The recoil ejection of Cl from the surface of (111) surface of aluminum, initially bare, with 3.6 chlorine atoms added per square nanometer (kick along the outward normal to the Cl atom, which has 1 Cl-Al bond to the surface and is outermost, 0.83 nm² cell at 0 K, one trajectory after a recoil of 4.139 eV, the departing fragment being the kicked atoms with any ligands that hung on them, less any that have broken away) was studied in r2SCAN molecular dynamics, where its restoring (binding) force on the ejecting fragment at 12.92 fs equals 2.25 eV/Å, its restoring (binding) force on the ejecting fragment at 24.31 fs equals 2.37 eV/Å, its restoring (binding) force on the ejecting fragment at 41.51 fs equals 2.41 eV/Å, its restoring (binding) force on the ejecting fragment at 88.75 fs equals -4.79 eV/Å and its restoring (binding) force on the ejecting fragment at 120.57 fs equals 2.04 eV/Å.

the reaction Rh(MeCp)(chd)* → Rh(MeCp)* + chd* on Rh(111) precovered with 7.6 CO per nm² (1.57 nm² cell, chd: 1,3-cyclohexadiene) was studied in harmonic transition-state theory on RPBE//rev-vdW-DF2 (remark: the barrier may be too high, as the path starts above the reactants' lowest state; any barrier to entering the layer is left out; may be too fast, as any rise to the separated fragments isn't counted), where its decadic logarithm of the reactive sticking coefficient at 300 °C in the absence of blocking by the layer equals -26.7.

Within rev-vdW-DF2, the reaction NiCp(NO)* → Ni(Cp)* + NO* on Ni/Si-terminated NiSi(111) precovered with 1.9 (Cp) per nm² (1.54 nm² cell) (remark: this method missed its lab check on clean surfaces' barriers) is found to have an activation barrier relative to the adsorbed reactant of 0.45 eV and a transition-state energy referenced to the vapor-phase reactant of -2.17 eV.

Within r2SCAN-D4//ωB97X-D3(BJ), the reaction of Mo(CH₂CHCH₂)₄ with CH₃OH to form Mo(CH₂CHCH₂)₃(CH₃O) and CH₃CHCH₂ in the gas phase (remark: the same calculation in ωB97M-V missed its lab check on transition metals' reaction enthalpies) is found to have a ΔrH(298 K) of -31.6 kJ/mol.

Within HSE06, an Ir dopant on a Nb site (IrNb) in rhombohedral LiNbO₃ (R3c, rhombohedral) (remark: spin-orbit coupling matters here, and is left out; less sure for a partly filled d or f shell; a charge may not be stable; the host's gap is unsure) is found to have a (4+/3+) CTL above the VBM of 0.61 eV, a (4+/3+) CTL below the CBM of 4.52 eV, a (3+/2+) CTL above the VBM of 0.84 eV and a (3+/2+) CTL below the CBM of 4.29 eV.

An O vacancy with added N (charge 0; spin moment 1 μB; 1.3 Å into the amorphous InGaZnO4 from the interface; nearest its centre are N at 0.0 Å, Ga at 1.9 Å and In at 2.2 Å) in a stack of SiO₂ on InGaZnO₄ (both amorphous) was studied in PBEsol on HSE06 geometries (remark: atoms' shifts narrowly missed their lab check; one small model of the interface), where its defect-induced Ga 2p BE shift in the initial-state approximation (one atom, 1.9 Å from the defect center) equals 0.11 eV, its initial-state In 3d core-level shift (CLS) in binding energy due to the defect for a single atom at 2.2 Å from its centre (lower in value of 2 inequivalent sites there) equals -0.06 eV, its initial-state ΔBE(In 3d) due to the defect (single atom, higher ΔBE of 2 site types 2.2 Å from defect center) equals 0.00 eV, its initial-state O 1s core-level shift (CLS) in binding energy due to the defect for a single atom at 2.9 Å from its centre (lower in value of 2 inequivalent sites there) equals -0.17 eV, its initial-state ΔBE(O 1s) due to the defect (single atom, higher ΔBE of 2 site types 2.9 Å from defect center) equals 0.08 eV and its initial-state O 1s core-level shift (CLS) in binding energy due to the defect for a single atom at 3.0 Å from its centre (lower in value of 2 inequivalent sites there) equals -0.02 eV.

A Sc dopant on a Zr site complexed with a Ti dopant on a Zr site (ScZr–TiZr) in monoclinic ZrO₂ (charge 0, spin 1/2, about C1 symmetry, nucleus: Zr with 7 O at 2.04 to 2.26 Å, 2.18 Å from the atom with the most spin) was studied in r2SCAN on HSE06 geometries (remark: a lower, rearranged state exists; the isotropic part is numerically unsure by about 3 MHz; the isotropic part lacks core polarization; in a test radical the isotropic part was over 25% off the all-electron value), where its isotropic component of the ⁹¹Zr hyperfine tensor equals 9.63 MHz.

gaseous MgCl(OtBu) (name: (tert-butoxo)chloromagnesium) was studied in CCSD(T)//ωB97X-D3(BJ) (remark: not checked against measurements), where its vertical IP equals 9.72 eV, its AIE equals 9.19 eV, its VEA equals 0.23 eV, its EA_adiab equals 0.75 eV and its vertical electron detachment energy of the anion equals 1.65 eV.

Within r2SCAN, a Si dangling bond back-bonded to three Si atoms near the Al₂O₃/Si(001) interface (0.5 Å into the Si from interface 2, the lower (001) face of Si against Al2O3, total charge 0, reaction: Si-F + H2O → Si-OH + HF) (remark: one path at one site in one model; not checked against measurements) is found to have a forward barrier height of 1.36 eV, a reverse barrier of 1.00 eV and a reaction energy (negative = exothermic) of 0.36 eV.

Within RPBE-D3//r2SCAN+rVV10, HBr on unterminated Si(111)-(2×2) adatom/rest-atom surface (coverage 0.65 per nm², intact) (remark: the same calculation in r2SCAN+rVV10 missed its lab check; at best metastable, as a reacted form is lower in r2SCAN+rVV10) is found to have an E_slab+ads − E_slab − E_ads,free of -0.38 eV.

Within ωB97M-V/SMD//B3LYP-D4, the second intermediate in the aqueous cleavage of the Si-O bond of Si(OSiH3)3-OH (a cluster model of SiO2) by water (helped by H2PO4⁻) (3 further explicit waters, etchant at 1 mol/L, associative path; at this point: adduct) is found to have a Si-O Wiberg bond order (bond to the leaving group) of 0.65, a net atomic charge of the silicon centre from intrinsic atomic orbitals of 1.86 e and an IAO-derived partial atomic charge on the O being displaced of -0.84 e.

Sn on Ir's site in IrO2 (P42/mnm) was studied in r2SCAN (remark: not checked against measurements), where its Sn impurity formation energy, referenced to bulk Sn and bulk Ir equals -2.22 eV.

Within r2SCAN+rVV10, the Ta_3 cluster on α-cristobalite SiO₂(101) (2.4 OSiMe3/nm², 2.4 OH/nm²) (unreacted with the surface) (remark: this method missed its lab check; may include a change of the surface itself; an atom lies within the surface; rests on an intact structure that is metastable against reacting with the surface; the flat form may be barely stable, or a saddle; the flat form isn't level) is found to have an energy of the heaped or upright form relative to the flat-lying form of -0.31 eV.

An O atom (bonded to 1 In, 1 Ga and 1 Zn; 2.39 Å from the defect) at interstitial H (charge +1; as a hydroxyl; nearest metals Zn at 2.2 Å, Zn at 2.4 Å, Ga at 2.4 Å, In at 2.7 Å and Zn at 2.8 Å) in non-crystalline In–Ga–Zn oxide with [In]:[Ga]:[Zn] = 1:3:6 was studied in r2SCAN (remark: not checked against measurements; a learned potential made the glass; without the cell's charged background, about 0.2 eV higher per unit of positive charge; with the core hole its sign may differ), where its O 1s BE shift (initial state only) vs. mean O BE of the defect-free film equals 0.09 eV and its initial-state chemical shift of the O 1s XPS binding energy from the same atom's defect-free value equals 0.18 eV.

Within HSE06 on r2SCAN geometries, an O atom (bonded to 1 In and 2 Ga; 1.54 Å from the defect) at interstitial H (charge -1; as a hydroxyl; nearest metals Ga at 2.5 Å, In at 2.5 Å, In at 2.7 Å, In at 2.7 Å and In at 2.8 Å) in amorphous In-Ga-O with In:Ga = 1:1 (remark: such values missed their lab check; a learned potential made the glass; it may ionize in a larger cell; metals trap two of the electrons, and in HSE06 such forms are almost never as stable as charge +1; includes a lasting rearrangement of the glass; the sign means little, as η is near 1) is found to have a ¹⁷O QCC (C_Q) of -3.53 MHz.

As on N's site next to a vacancy of N in wurtzite GaN (P63mc) (net spin 0 μB at charge +3 and 1 μB at charge +2, in a metastable form at charge +2) was studied in DD-r2SCAN (remark: one charge is never the lowest (negative U); such barriers missed their lab check, and real ones can be far lower), where its non-radiative electron-capture barrier by Marcus theory, starting from charge state +3 equals 1.17 eV, its classical barrier to hole trapping by the defect in charge state +2, from configuration-coordinate curves equals 0.00 eV and its Marcus barrier for hole capture in charge state +2 equals 0.00 eV.

a shorted capacitor of polar (Pca21) Hf0.5Zr0.5O2 (001) between Ti-ended TiN(111) electrodes (8 cation planes thick, ordered alloy, rock-salt TiN strained to fit the film, abrupt single-domain model, polarization counted from cubic fluorite, with V in place of all the outermost cations and 1/2 O added for each outermost cation at its top interface, polarized away from the top interface) was studied in r2SCAN+rVV10 (remark: not checked against measurements; some inner layers became distorted; sensitive to spin), where its electric flux density D at mid-thickness of the film equals 29.1 μC/cm2.

Within r2SCAN, an In atom (bonded to 6 O; 3.64 Å from the defect) at an O vacancy with one H 4.0 Å away (charge +1; as H on metal; the missing O was bonded to 1 In and 2 Zn; the metals nearest to the vacant site are Zn at 1.8 Å, In at 2.2 Å, Zn at 2.3 Å, In at 2.8 Å and Ga at 3.1 Å) in amorphous InGaZnO4 (cooled at 270 K/ps) (remark: such values missed their lab check, which had only other elements; a learned potential made the glass; includes a lasting rearrangement of the glass; the sign means little, as η is near 1) is found to have a C_Q(¹¹⁵In) of -172 MHz and an EFG asymmetry parameter η of 0.96.

Within r2SCAN, an extra Bi atom in amorphous Ru80P20 (relaxed from the largest voids, mean over sites) (remark: this method missed its lab check; a learned potential made the glass; other atoms move most in some hops; single hops understate the barrier to diffusion) is found to have a lowest hopping barrier (single jump) of 2.16 eV.

Within r2SCAN, a Cd dopant on a Ti site (CdTi) in cubic TiN (titanium nitride) (Fm3̄m, cubic) (rich limits set by the pure elements or spontaneous vacancies, ignoring other compounds) (remark: not checked against measurements) is found to have a solution energy of Cd under Ti-rich conditions, relative to bulk Cd of 5.18 eV and a solution energy of Cd under N-rich conditions, relative to bulk Cd of 2.97 eV.

One HF molecule in borosilicate glass with an atomic ratio B:Si = 4:15 (modeled as Si₃₀B₈O₇₂) (at one cell's bottleneck, in a ring of 8 Si, 2 B and 10 O atoms, centred 2.1 Å from the nearest atom of the undisturbed glass, closest contact H to O 1.46 Å) was studied in PBE0-D3(BJ) on r2SCAN+rVV10 geometries (remark: not checked against measurements; the glass is a bond-switching model), where its energy barrier for permeation from the gas phase to the highest saddle point on the most favourable path through the glass equals 0.25 eV and its overall diffusion barrier along the optimal minimum-energy path (MEP) through the glass, referenced to the lowest-energy site equals 0.67 eV.

Within optB88-vdW//rev-vdW-DF2, the reaction Ni(PF3)* → Ni* + PF3* on Ni-terminated δ-Ni2Si(100) (axes b < a < c) precovered with 8.6 SiCl per nm² (1.05 nm² cell) (remark: the same calculation in rev-vdW-DF2 missed its lab check on clean surfaces' barriers; the layer has a lower arrangement that the search missed; the layer rearranges into a higher form than its reference, and a lower one may exist; it binds differently on the clean surface; the clean surface's value is doubtful) is found to have a transition-state destabilization relative to the clean surface, both energies referenced to the gas (positive = less stable) of 0.95 eV.

Within r2SCAN, a Zn atom (bonded to 4 O; 3.29 Å from the defect) at an O vacancy with one H 4.1 Å away (charge -1; as H on metal; the missing O was bonded to 2 In and 2 Zn; the metals nearest to the vacant site are Zn at 1.6 Å, In at 1.8 Å, In at 2.5 Å, In at 3.1 Å and Zn at 3.3 Å) in amorphous In-Zn oxide (In:Zn = 1:1) (remark: such values missed their lab check; a learned potential made the glass; metals trap two of the electrons, and in HSE06 such forms are almost never as stable as charge +1) is found to have a ⁶⁷Zn quadrupole coupling C_Q (eQV_zz/h) of 27.4 MHz and an EFG asymmetry parameter η of 0.42.

Within r2SCAN on HSE06 geometries, a S dopant on an O site complexed with interstitial Cu (S_O–Cuᵢ) in monoclinic HfO₂ (charge 0, spin 1/2, on the O site with 3 Hf at a mean 2.08 Å, about C1 symmetry, nucleus: Hf with 7 O at 2.03 to 2.29 Å, 4.4 Å from the atom with the most spin) (remark: hardly checked against measurements for such a metal; this charge is never the stable one; the orbital term is left out, and may be large; the isotropic part lacks core polarization) is found to have a Hf-177 isotropic HFCC of 41.3 MHz and a dipolar ¹⁷⁷Hf hyperfine coupling constant T (A∥ = a_iso + 2T) of 1.09 MHz.